Simulation summary

When the band of the umbrella of CH3 bonded to C (mixed with the wag of CH2 bonded to C and N; 2 modes per cell) at the reacting site before the step (O)2Hf(NEtMe)2* + H2O → (O)2Hf(NEtMe)(OH)* + HNEtMe (earlier: Hf(NEtMe)4 binds at O-H and loses NEtMe as HNEtMe, then the grafted group loses NEtMe as HNEtMe to another O-H) on OH-terminated amorphous SiO₂ (4.1 OH nm⁻²) (1.5 nm² per periodic cell) is calculated with rev-vdW-DF2 (remark: not checked against measurements; one small patch, and a learned potential made the glass), the infrared intensity (per cell, field normal to the surface) is 5.7 km/mol.